Simulation summary

cubic yttria in Ia-3, bismuth substituting for yttrium (Bi$_{Y}$), Y site in a shell of 6 O, mean radius 2.28 Å, charge states 0 and -1 with net moments of 0 μB and 1 μB respectively by DD-r²SCAN + one-dimensional multiphonon theory with HSE06 coupling (remark: one charge is never the lowest (negative U); such values missed their lab check badly, and real capture can be far faster) => direct multiphonon capture cross-section at 300 K (electron capture at charge 0) 5.5e-15 cm²
Hf$_{0.5}$Zr$_{0.5}$O$_2$ (orthorhombic, (100) orientation) on Al$_2$O$_3$ (amorphous), O atom (bonded to 3 Al at 1.77 to 1.85 Å; 2.7 Å from the defect's centre; 2.4 Å into the amorphous Al2O3 from the interface) at an O vacancy (charge -1; spin moment 1 μB; at the interface) in a stack by hybrid DFT (HSE06) (remark: one small model of the interface; the alloy is an ordered stand-in) => intrinsic-atomic-orbital (IAO) charge of O (ground state) -0.90 e
gaseous Ti(vinyl)(NMe2)3, name: tris(dimethylamido)(vinyl)titanium by ωB97M-V//ωB97X-D3(BJ) (remark: not checked against measurements) => vertical ionization energy 7.90 eV, adiabatic ionization energy (the cation is rearranged) 7.07 eV, adiabatic electron affinity 0.62 eV, anion vertical detachment energy 1.17 eV
palladium monosilicide (PdSi) in Pnma, isolated [010] nanowire with a diameter of 0.87 nm, made, 14 atoms per unit cell, composition Pd$_7$Si$_7$, T = 300 K, transport along the wire axis by DFT (r2SCAN) (remark: not checked against measurements) => ballistic conductance (Fermi level shifted by -0.2 eV) 4.02 G₀, ballistic conductance (Fermi level shifted by -0.1 eV) 2.58 G₀, ballistic conductance (Fermi level shifted by +0.1 eV) 4.80 G₀, ballistic conductance (Fermi level shifted by +0.2 eV) 4.57 G₀
amorphous In-Ga oxide (In:Ga = 2:1), Ga atom (bonded to 4 O; 3.86 Å from the defect) at an O vacancy (charge 0; the missing O was bonded to 2 In and 2 Ga; nearest metals In at 1.8 Å, Ga at 1.8 Å, In at 2.1 Å, Ga at 2.3 Å and Ga at 3.7 Å) by LAK on r²SCAN geometries (remark: such values missed their lab check; a learned potential made the glass) => quadrupole coupling C_Q of ⁷¹Ga 16.0 MHz
amorphous oxide with a metal composition of In:Ga:Zn = 1:4:1, O atom (neighbours Ga at 1.84 Å (which has 4 O), Ga at 1.87 Å (4 O), Ga at 1.88 Å (4 O); 2.55 Å from the defect) at an O vacancy (charge 0; the missing O was bonded to 3 Ga; nearest metals Ga at 1.4 Å, Ga at 1.7 Å, Ga at 2.4 Å, Ga at 3.5 Å and In at 3.6 Å), broadened by 1 eV, energy scale aligned to the experimental peak of ZnO by LAK with a full core hole on r²SCAN geometries (remark: such values missed their lab check; a learned potential made the glass) => onset of the O K-edge absorption (where the cross-section reaches 0.25 Mb) 533.19 eV, centroid of the O K-edge absorption (over 528 to 548 eV) 538.75 eV, peak energy of the O K-edge absorption (the only peak) 535.3 eV
a-HfO$_2$/a-SiO$_2$ stack, O atom (bonded to 1 H at 0.97 Å and 3 Hf at 2.21 to 2.83 Å; bonded to the added H; 1.8 Å into the amorphous HfO2 from the interface) at an O vacancy with added H (charge +3; 0.9 Å into the amorphous HfO2 from the interface) in a stack by r²SCAN ΔSCF on HSE06 geometries (remark: atoms' shifts narrowly missed their lab check; one small model of the interface; includes a wider rearrangement of the stack; atoms move off their sites; the passivant doesn't stay bonded at the defect) => core-level O 1s binding-energy shift (relative to the same atom without the defect) 2.32 eV
alpha-quartz silicon dioxide, sulfur–sodium complex (S$_{O}$–Na$_{i}$), charge 0, spin 1/2, about C1 symmetry, nucleus: S with 2 Si at 2.06 to 2.24 Å and 1 Na at 2.69 Å, part of the defect, 2.24 Å from the atom with the most spin by r²SCAN on HSE06 geometries => quadrupole coupling eQVzz/h of ³³S -18.7 MHz, net spin on the atom (in its Voronoi cell) 0.025 electrons
bare (110) surface of rutile TiO$_2$, recoil ejection of O from the surface, oxygen at a depth of 1.11 Å from the slab's highest atom, attached through 3 O–Ti bonds, recoiling perpendicularly outward, 0 K, 1.15 nm² cell by r²SCAN+rVV10 on r²SCAN geometries (remark: not checked against measurements) => frozen-atom removal energy (to take neutral O far away with every atom frozen) 9.10 eV
amorphous Ga-Zn oxide (Ga:Zn = 5:1), O atom (bonded to 2 Ga and 1 Zn at 1.87 to 1.96 Å), defect-free, quenched sample 5 by r²SCAN with semicore states (remark: such values missed their lab check; a learned potential made the glass; the sign means little, as η is near 1) => quadrupole coupling C_Q of ¹⁷O -3.75 MHz
gas-phase dissociation AsMe2(NEtMe) → AsMe(NEtMe) + CH3 by r²SCAN-D4//ωB97X-D3(BJ) (remark: not checked against measurements) => bond dissociation energy at 0 K 2.34 eV
In$_2$O$_3$ in the Ia-3 structure with 1.56% substitution of In by Ge (4.8×10²⁰ cm⁻³), neutral dopant in a periodic supercell, site coordinated by 6 O, undoped r2SCAN lattice parameters, site symmetry -3, without SOC by LAK on r²SCAN geometries (remark: the same calculation in HSE06 missed its lab check; another form is close in energy, and other methods may prefer it) => rise of the absorption edge (undoped host with as many electrons in rigid bands) 0.821 eV, optical effective mass (undoped host with as many electrons in rigid bands) 0.335 m_e, unscreened plasma energy (undoped host with as many electrons in rigid bands) 1.40 eV